| Formula | Symmetry | Case | Method | Remark | Result |
|---|---|---|---|---|---|
| BaSeBr | Immm | - | DFT-PBEsol | - | V/N 35.5 Å³/atom |
| trigonal Zr4S2Se5Te | P3m1 | -1.5% biaxial strain parallel to (0001) | sX-LDA | - | theoretical E_gap 0.00 eV |
| monoclinic Cr2Nb2C3 | C2/m | - | rMS-RPBEl | - | theoretical E_gap 0.00 eV |
| GaBiSe2Te | P3m1 | -0.8% biaxial strain in the (0001) plane | PBEsol+D3(BJ) | - | average DOS within approximately ±0.2 eV of the Fermi level 0.082 states/eV per atom |
| tetragonal Ni6CuAgIn4 | I4/mmm | at the lattice parameters of Ni6CuAgAl4 | BEEF-vdW | - | average DOS within approximately ±0.4 eV of the Fermi level 0.454 states/eV per atom |
| monoclinic PbSnCdSe3 | P21/m | - | mBJ | - | CBM effective mass 0.33 m0 |
| Fe4TiSi3 | P4/mmm | - | v2-sregTM | doubtful: the gap is so narrow that the bands may be crossed or inverted | theoretical E_gap 0.08 eV |
| TaZrSe2 | P63/mmc | - | hybrid DFT (HSE06) | - | bulk modulus K 100 GPa |